According to PBEsol on HSE06 geometries, the $\mathrm{In_{Hf}}$-$\mathrm{S_{O}}$ associate in m-HfO$_2$ (charge 0, spin 1/2, on the O site with 3 Hf at a mean 2.08 Å, about C1 symmetry, nucleus: Hf with 6 O at 2.04 to 2.22 Å and 1 S at 2.84 Å, 2.84 Å from the atom with the most spin) (remark: this charge is never the stable one; the isotropic part lacks core polarization) has a Hf-177 isotropic HFCC of 9.73 MHz and a dipolar ¹⁷⁷Hf hyperfine coupling constant T (A∥ = a$_{iso}$ + 2T) of 3.66 MHz. According to RPBE, a 3-atom In cluster on bare cubic TaN(100), distorted (lowest form found, unreacted with the surface) (remark: the same calculation in r2SCAN+rVV10 missed its lab check; a soft, vacancy-free slab, unlike the real crystal) has an energy gain per atom on clustering of isolated adatoms (positive if clustering is favourable) of 0.22 eV, a detachment energy of one atom to an isolated adatom of 0.26 eV and a binding energy per atom relative to free atoms (positive = bound) of 1.86 eV. At the DFT-HSE06 level, Hf on In's site near the interface of amorphous HfO2 on amorphous In2O3 (1.2 Å into the amorphous In2O3 from interface 1, at a site bonded to 5 O) (remark: one site in one model) shows a total spin magnetisation in charge state +1 of 0.00 Bohr magnetons, a shortest bond length of the Hf atom, to O, charge state +1 of 2.041 Å and an intrinsic atomic orbital (IAO) partial charge of Hf in charge state +1 of 1.59 e. According to harmonic transition-state theory on optB88-vdW//rev-vdW-DF2, the reaction HCOOH* → HCOO* + H* on Mo(110) precovered with 2.9 (CH3)3CN per nm² (1.75 nm² cell) (remark: the same calculation in rev-vdW-DF2 missed its lab check on clean surfaces' barriers; any barrier to entering the layer is left out) has a log10 of the reactive sticking coefficient at 300 °C, neglecting site blocking by the layer of 0.0. At the optB88-vdW//rev-vdW-DF2 level, an adlayer of NH on Al-terminated D023-ZrAl$_3$(110) (surface cell area 1.47 nm²) (remark: not checked against measurements; the surface itself rearranges) shows an average formation energy per adsorbate at a coverage of 12.2 nm⁻², relative to gas-phase NH$_3$ and H$_2$ of -0.99 eV and an average formation energy per adsorbate at a coverage of 14.3 nm⁻², relative to gas-phase NH$_3$ and H$_2$ of -0.89 eV. According to r2SCAN+rVV10, the reaction SiCl3* → SiCl2* + Cl* (further dissociation; following Si2Cl6 → SiCl3* + SiCl3*; the grafted Si is bonded to one O of the surface; SiCl3 = trichlorosilyl) on bare wurtzite ZnO(10-10) (1.34 nm² cell) has a r(Cl-Zn), bond formed, in the product geometry of 2.36 Å and a r(Si-O), bond formed, in the product geometry of 1.63 Å. According to rev-vdW-DF2, the reaction Pt(CH3)2(CO)2* + H* → Pt(CH3)(CO)2* + CH4* on Si-terminated PtSi(011) (axes b < a < c) precovered with 2.5 H per nm² (surface cell area 1.58 nm²) (remark: this method missed its lab check on clean surfaces' barriers; it may split as it lands) has an activation energy relative to the separately adsorbed reactants of 1.12 eV. At the collision-limit rate theory on PW6B95-D3(BJ)//ωB97X-D3(BJ) level, the gas-phase ligand exchange HfH3(CH3O) + BH3 → HfH4 + BH2OCH3 (remark: not checked against measurements; no saddle was found, and the real rate may be far lower; the pair may be trapped as a complex) shows a log10 of the upper-bound bimolecular rate constant in cm³/(molecule·s) at 100 °C (high-pressure limit) of -19.0, a log10 of the upper-bound bimolecular rate constant in cm³/(molecule·s) at 200 °C (high-pressure limit) of -17.0, a log10 of the upper-bound bimolecular rate constant in cm³/(molecule·s) at 300 °C (high-pressure limit) of -15.7 and a log10 of the upper-bound bimolecular rate constant in cm³/(molecule·s) at 400 °C (high-pressure limit) of -14.7. According to r2SCAN+rVV10//rev-vdW-DF2, the reaction Ru(C6H6)(chd)* → Ru(cyclo[CH2CHCHCHCHCH])(C6H6)* + H* on Al/Ru-terminated RuAl(110) (chd: 1,3-cyclohexadiene) (remark: the same calculation in rev-vdW-DF2 missed its lab check; the barrier may be too low, as DFT didn't follow the whole path; the slab's lower magnetic state isn't used) has a reaction barrier measured from the adsorbed reactant of 0.54 eV and an energy of the activated complex relative to the reactant in the gas phase of -0.73 eV. According to rev-vdW-DF2, Ir(cod)* ⟶ Ir* + cod* over iridium(100) (cod: 1,5-cyclooctadiene) (remark: this method puts whole depositions too far uphill) has a reaction energy relative to isolated adsorbed species, without coadsorbate interactions of 0.47 eV. At the ωB97M-V/SMD//B3LYP-D4 with 12 explicit outer waters level, the aqueous ligand substitution [TaF(OH)$_5$]⁻ + HF → [TaOF$_2$(OH)$_2$(H$_2$O)]⁻ + H$_2$O (remark: not checked against measurements, and ωB97M-V/SMD's mean absolute error on binding constants is 2.5 log units) shows a base-10 logarithm of the equilibrium constant at 25 °C of 9.0 and a Δ$_r$G⦵(25 °C) of -51.5 kJ/mol. At the HSE06 at r2SCAN's lattice level, the $\mathrm{C_{N}}$-$\mathrm{O_{N}}$ associate in c-BN (charge 0, Cs symmetry, atom: the defect's C, with 4 B as neighbours) shows a highest local vibrational mode (LVM) frequency with only this atom allowed to move of 1055 cm⁻¹.